orthorhombic AlGdO3 [Pnma]
functional: r²SCAN
modulus of elasticity in shear: 70 GPa
elastic modulus: 179 GPa
experimental value: AlGdO3 (perovskite, Pnma): shear modulus = 120 GPa (isotropic aggregate)

orthorhombic AlZnPSe [Pmn2_1]
functional: the study of doping limits (r2SCAN+rVV10, against HSE06's band edges)
p-type pinning level E_pin − E_VBM: 0.61 eV

tetragonal Ni3Co2P3 [I-4m2]
functional: r²SCAN
maximum magnetic moment on an individual atom: 0.69 Bohr magnetons
saturation magnetic polarisation J_s: 0.00 T
absolute value of the spin polarization at E_F: 0.00 %

orthorhombic Ga2Os5Ta2 [Cmcm]
functional: r²SCAN
volume: 15 Å³/atom

rhombohedral GaYSe2 [R-3m]
functional: r2SCAN+rVV10
modulus of elasticity in shear: 28 GPa
elastic modulus: 70 GPa

K3Zn2As2 [R-3m]
functional: rev-vdW-DF2
theoretical bandgap: 0.0 eV

tetragonal Ti5InO4Te2 [P4/mmm]
functional: r²SCAN
volumetric mass density: 5.49 g/cc
formation energy ΔE_cp relative to the most competing phases: 64 meV/atom
E_coh: 5.51 eV atom⁻¹
total density of states (TDOS) at E_F: 0.52 per eV per atom

orthorhombic Nb2CaO4 [Pnma]
functional: r²SCAN
modulus of elasticity in shear: 98 GPa
elastic modulus: 248 GPa

SnMo2O8 [P-3m1], neutral O vacancy, O-rich
functional: r²SCAN
E_f: 4.1 eV

triclinic NaLaO4 [P-1]
functional: r²SCAN
ΔH_f: -2.0 eV atom⁻¹

orthorhombic Th5Pd2O12 [Cmmm]
functional: r²SCAN
bulk modulus B: 195 GPa

cubic MnOs2Si [Fm-3m]
functional: r²SCAN
bulk modulus B: 299 GPa

monoclinic In3Se4S [Cm]
functional: RPBE
remark: on (001)
RPBE potential of zero charge U_PZC: 0.51 V
C_dl (RPBE): 9.4 μF/cm²

tetragonal ordered PdHg0.75Cd0.25 [I4/mmm]
functional: r²SCAN
volume: 17 Å³/atom

SnSi23O48 [C2]
functional: r²SCAN
net magnetization: 0.0 μB per atom

tetragonal Pt3Mn [I4/mmm]
functional: r²SCAN
maximum magnetic moment on an individual atom: 4.02 Bohr magnetons
saturation magnetic polarisation J_s: 0.00 T
absolute value of the spin polarization at E_F: 0.00 %
lowest energy among non-FM spin configurations, referenced to FM: -89.5 meV per magnetic atom
experimental value: Pt3Mn (AuCu3 type, Pm-3m): saturation magnetisation = 0.8 T (80 K); Pt3Mn (Pm-3m): ordered moment = 3.6 μB (for Mn)

monoclinic Mg2Cs2S3 [C2/m]
functional: r2SCAN+rVV10
ΔH_f: -1.5 eV atom⁻¹

trigonal Ni15LiSi6Te6 [P-31m], (0001) surface plane, slab: large
functional: RPBE
DFT-RPBE adsorption energy E_ads of H: 0.75 eV

triclinic Al2Ga2CuLi3Ge8N16 [P1]
functional: HSE
theoretical bandgap: 2.7 eV

rhombohedral Au2La8CsGe2As5Te2 [R3m]
functional: r2SCAN+rVV10
surface energy for the energetically favored orientation and termination: 1.14 J m⁻²
work function of the most stable termination of the lowest-energy surface: 3.46 eV

rhombohedral NaSbSe2 [R-3m]
functional: r2SCAN+rVV10
shallow-donor binding energy in the hydrogenic effective-mass approximation: 1.1 meV
effective Bohr radius of a hydrogenic donor: 112.8 Å
effective static dielectric constant seen by a point charge: 69.3

cubic SnCa2
functional: r2SCAN+rVV10
volume: 35 Å³/atom

monoclinic AlPt5Zr [C2/m]
functional: GGA-PBEsol
ΔH_f: -1.0 eV atom⁻¹

Pt3In2 [Pnma]
functional: r²SCAN
modulus of elasticity in shear: 53 GPa
elastic modulus: 144 GPa